Simulation summary

With r²SCAN, we obtain for Heusler Ni₂FeSi [Fm-3m] a net magnetization of 0.87 Bohr magnetons per atom.